{"compound": "Hf3Ga", "space_group": "P63/mmc", "method": "r²SCAN", "volume per atom [Å3/atom]": 19.9}
{"compound": "Sr3BiBr3", "space_group": "Pm-3m", "method": "r²SCAN+rVV10", "DOS effective mass of electrons mde [mₑ]": 1.18, "m*e along the lightest axis [mₑ]": 0.49, "electron effective mass in the heaviest direction [mₑ]": 0.49, "energy separation to the next conduction band at the CBM [eV]": 0.00, "DOS effective mass md* for holes [mₑ]": 0.92, "effective hole mass mh* along the direction of smallest mass [mₑ]": 0.45}
{"compound": "alpha-MgH2", "space_group": "P42/mnm", "system": "(110) surface", "method": "r²SCAN", "ionization potential (IP) [eV]": 6.25}
{"compound": "Li3MnOF3", "space_group": "P4/nmm", "method": "r²SCAN+U", "formation energy [eV/atom]": -2.83}